Computed values

V_O with added H near the a-HfO2/a-SiO2 interface (model 2), 1.0 Å from interface 1 on the amorphous HfO2 side
functional: HISS
remark: one site in one model; not checked against measurements
binding energy E_b referenced to an isolated H atom, positive for a bound state, with the defect charge unchanged at +1: 3.85 eV
energy released on binding a free H atom, with the Fermi level at the conduction-band minimum of amorphous HfO2: 1.96 eV

Si on Ga's site with added H near the interface of Al2SiO5 on GaN(0001), interface 1 (Al2SiO5 on Ga-polar GaN(0001)), 3.5 Å into the GaN
functional: HISS
remark: one site in one model; not checked against measurements
H binding energy E_b (free-atom reference, positive if bound, E_F at the GaN CBM): 1.45 eV

an O dangling bond (backed by three Hf) with added H near the interface of amorphous HfO2 on monolayer WS2, 1.9 Å into the amorphous HfO2 from interface 1
functional: HSE06+D3(BJ)
remark: one site in one model; a lower structure may be missing; not checked against measurements
binding energy E_b referenced to an isolated H atom, positive for a bound state, with the defect charge unchanged at 0: 5.25 eV
E_b (>0 bound, free H atom reference) with E_F at the VBM of ML WS2: 4.61 eV
energy released on binding a free H atom, Fermi level at the middle of the monolayer WS2 band gap: 3.58 eV
energy released on binding a free H atom, Fermi level at the conduction band minimum of monolayer WS2: 2.54 eV

oxygen vacancy with an added hydrogen atom near the interface of Al2O3 deposited on In0.5Ga0.5As(110), on the amorphous Al2O3 side, 0.3 Å from interface 1 between Al2O3 and the top (110) face of In0.5Ga0.5As
functional: HSE06
remark: one site in one model; includes a wider rearrangement of the stack; the passivant doesn't stay bonded at the defect; its depth differs with its charge; not checked against measurements
binding energy relative to an isolated H atom (positive if bound) with the Fermi level at the valence band maximum of In0.5Ga0.5As: 2.94 eV
BE w.r.t. free H atom (positive = bound, midgap E_F in In0.5Ga0.5As): 2.68 eV
H binding energy E_b (free-atom reference, positive if bound, E_F at the In0.5Ga0.5As CBM): 2.42 eV

an O vacancy with added H near the interface of amorphous SiO2 on amorphous InGaZnO4 (model 2), 1.7 Å into the amorphous SiO2 from interface 1
functional: HISS
remark: one site in one model; includes a wider rearrangement of the stack; not checked against measurements
binding energy E_b referenced to an isolated H atom, positive for a bound state, with the defect charge unchanged at -1: 4.36 eV

substitutional N on the Si sublattice with added H, close to the interface of SiO2 on Si(001) (model 3), at a depth of 7.3 Å in the Si from interface 1
functional: HSE06
remark: one site in one model; the passivant doesn't stay bonded at the defect; not checked against measurements
binding energy E_b referenced to an isolated H atom, positive for a bound state, with the defect charge unchanged at 0: 2.93 eV
H binding energy with respect to the isolated atom, Fermi energy at the valence-band edge of Si (positive if binding is favourable): 2.60 eV
BE relative to gas-phase atomic H (E_F = (E_C + E_V)/2 of Si, positive = favorable binding): 2.93 eV
H binding energy with respect to the isolated atom, Fermi energy at the conduction-band edge of Si (positive if binding is favourable): 2.67 eV

C on O's site with added H near the interface of amorphous Al2O3 on amorphous InGaZnO4, 2.8 Å into the amorphous InGaZnO4 from interface 1
functional: r2SCAN
remark: one site in one model; includes a wider rearrangement of the stack; an unsure charge correction; its depth differs with its charge; not checked against measurements
binding energy E_b referenced to an isolated H atom, positive for a bound state, with the defect charge unchanged at +4: 2.17 eV

B on C's site with added H near the interface of SiO2 on the polar faces of 4H-SiC, 1.3 Å into the 4H-SiC from interface 1, the Si face, (0001), of 4H-SiC against SiO2
functional: r2SCAN
remark: one site in one model; its depth differs with its charge; not checked against measurements
binding energy E_b referenced to an isolated H atom, positive for a bound state, with the defect charge unchanged at 0: 3.08 eV
energy released on capture of an isolated hydrogen atom from vacuum (E_F − E_V = 0 in 4H-SiC): 3.08 eV
binding energy relative to an isolated H atom with the Fermi level at midgap of 4H-SiC (positive = bound): 2.20 eV
binding energy relative to an isolated H atom with the Fermi level at the conduction band minimum of 4H-SiC (positive = bound): 0.90 eV

P on Si's site with added H near the interface of HfO2/SiO2 on Si(001), 2.1 Å into the Si from interface 1, the upper (001) face of Si against SiO2
functional: r2SCAN
remark: one site in one model; includes a wider rearrangement of the stack; not checked against measurements
binding energy E_b referenced to an isolated H atom, positive for a bound state, with the defect charge unchanged at +1: 0.88 eV
binding energy E_b referenced to an isolated H atom, positive for a bound state, with the defect charge unchanged at 0: 3.07 eV
H binding energy with respect to the isolated atom, Fermi energy at the valence-band edge of Si (positive if binding is favourable): 2.64 eV
BE relative to gas-phase atomic H (E_F = (E_C + E_V)/2 of Si, positive = favorable binding): 3.02 eV
H binding energy with respect to the isolated atom, Fermi energy at the conduction-band edge of Si (positive if binding is favourable): 3.07 eV

an O vacancy with added H near the interface of orthorhombic Hf0.5Zr0.5O2(100) on amorphous SiO2, 1.9 Å into the amorphous SiO2 from interface 1
functional: r2SCAN
remark: one site in one model; not checked against measurements
binding energy E_b referenced to an isolated H atom, positive for a bound state, with the defect charge unchanged at 0: 0.69 eV
binding energy (positive if bound) relative to a free H atom (Fermi level at the CBM of orthorhombic Hf0.5Zr0.5O2): 3.34 eV

C on Ga's site with added H near the interface of Si3N4 on the polar faces of GaN, interface 1 (Si3N4 on Ga-polar GaN(0001)), 0.5 Å into the GaN
functional: HISS
remark: one site in one model; not checked against measurements
binding energy relative to an isolated H atom (positive if bound) with the Fermi level at the valence band maximum of GaN: 5.64 eV
BE w.r.t. free H atom (positive = bound, midgap E_F in GaN): 3.61 eV

In on Si's site with added H near the interface of pseudomorphic Si0.75Ge0.25 on Si(001), 3.4 Å into the Si from interface 1
functional: HSE06
remark: one site in one model; not checked against measurements
binding energy E_b referenced to an isolated H atom, positive for a bound state, with the defect charge unchanged at 0: 2.25 eV
binding energy relative to an isolated H atom (positive if bound) with the Fermi level at the valence band maximum of Si0.75Ge0.25: 2.12 eV
BE w.r.t. free H atom (positive = bound, midgap E_F in Si0.75Ge0.25): 1.67 eV
H binding energy E_b (free-atom reference, positive if bound, E_F at the Si0.75Ge0.25 CBM): 1.21 eV

C on Ga's site with added H near the interface of SiO2 on the polar faces of GaN, 3.7 Å into the GaN from interface 1, the Ga face, (0001), of GaN against SiO2
functional: HSE06
remark: one site in one model; not checked against measurements
binding energy E_b referenced to an isolated H atom, positive for a bound state, with the defect charge unchanged at 0: 3.76 eV
H binding energy E_b (free-atom reference, positive if bound, E_F at the GaN CBM): 3.70 eV

N_O + H near the interface of amorphous HfO2 on amorphous In3GaZn2O8, 0.5 Å from interface 1 on the amorphous In3GaZn2O8 side
functional: HSE06
remark: one site in one model; includes a wider rearrangement of the stack; its depth differs with its charge; the passivant doesn't stay bonded at the defect; a nearby site is lower; a lower state of another sort isn't counted; not checked against measurements
binding energy E_b referenced to an isolated H atom, positive for a bound state, with the defect charge unchanged at +4: 3.47 eV

C on O's site with added H near the interface of amorphous HfO2 on amorphous InGaZnO4, 0.9 Å into the amorphous InGaZnO4 from interface 1
functional: HISS
remark: one site in one model; includes a wider rearrangement of the stack; its depth differs with its charge; the passivant doesn't stay bonded at the defect; not checked against measurements
H binding energy with E_F at the valence band edge of a-InGaZnO4 (free-atom reference, positive = bound): 5.82 eV
binding energy of H relative to a free H atom (positive if bound), Fermi level at midgap of amorphous InGaZnO4: 4.04 eV

C on O's site with added H near the interface of amorphous Al2O3 on amorphous In3GaZn2O8, 0.3 Å into the amorphous Al2O3 from interface 1
functional: HISS
remark: one site in one model; includes a wider rearrangement of the stack; not checked against measurements
binding energy E_b referenced to an isolated H atom, positive for a bound state, with the defect charge unchanged at +4: 2.05 eV
binding energy E_b referenced to an isolated H atom, positive for a bound state, with the defect charge unchanged at +2: 2.52 eV
binding energy E_b referenced to an isolated H atom, positive for a bound state, with the defect charge unchanged at 0: 2.77 eV